First-principles data

Compound & Symmetry & Case & Method & Remark & Result & experiment \\
\hline
tetragonal silicon disulfide (SiS$_{2}$) & P4$_{2}$/nmc & - & TASK & - & computed difference between the minimum direct gap and the fundamental gap with the TASK functional 0.42 eV & - \\
hexagonal Pd$_{2}$SbTe & P$\bar{6}$m2 & - & r²SCAN & - & mean atomic volume 21.3 Å^3/atom & - \\
NiAs-type titanium arsenide & - & - & isotropic Eliashberg theory in r2SCAN & - & isotropic Migdal–Eliashberg critical temperature 0.0 K & - \\
orthorhombic Os$_{2}$Ge$_{3}$ & Pbcn & - & HSE06 & - & computed min. direct gap 1.28 eV & - \\
orthorhombic TaPt & Pmma & - & phonons alone in PBEsol, at 300 K, with spin-orbit coupling & - & ρ$_{ph}$(300 K) with SOC 21.70 micro-ohm cm; electron MFP at 300 K, SOC included 5.1 nm & - \\
MnCo6Si & Amm2 & - & r²SCAN & - & bulk modulus 196 GPa & - \\
CuIn2AsTe2 & I-4m2 & - & TASK & - & computed band gap 0.45 eV & - \\
tetragonal MnGaGe & P4/nmm & - & r2SCAN, for the best-conducting or the mean polarisation & above a zero of ε1 at 0.97 eV that is too damped to count & lowest plasmon excitation energy (polarization-averaged or polarized along the best-conducting direction) 15.83 eV & - \\
α-LiAlSi$_{2}$O$_{6}$ & - & - & HSE06 & - & E$_{f}$ -2.90 eV/atom & formation enthalpy -3045 kJ/mol (spodumene, 298 K) \\
monoclinic HfNb$_{5}$C$_{4}$ & C2/m & - & isotropic Eliashberg theory in r2SCAN & - & isotropic Migdal–Eliashberg critical temperature 0.2 K & - \\
K3Cu(CN)4 & R3c & - & r2SCAN+rVV10 & - & E$_{f}$ -0.34 eV/atom & - \\
rock-salt rubidium bromide & Fm$\bar{3}$m & - & Boltzmann equation in r2SCAN & - & mean relative phonon linewidth at 300 K (BTE, r2SCAN) 4.21 % & - \\
Bi3PTe2 & C2/c & - & r2SCAN+rVV10 & - & ρ$_{calc}$ 8.39 g/cc; energy relative to the most stable decomposition products 165 meV/atom; cohesive energy of the solid 2.69 eV/atom; electronic density of states at the Fermi level N(E$_{F}$) 0.46 per eV per atom & - \\
Mg2ZnO3 & P-3m1 & - & vdW-DF3-opt2 & - & net magnetic moment μ 0.00 μB per atom & - \\
orthorhombic SrY$_{2}$S$_{4}$ & Pnma & temperature: 300 & HSE06 & - & κ$_{L}$,c (300 K, BTE, HSE06) 1.88 W/(m·K) & - \\
tetragonal ordered ZnSe$_{0.2}$S$_{0.8}$ & I$\bar{4}$ & - & HSE06 & - & net magnetic moment μ 0.00 μB per atom & - \\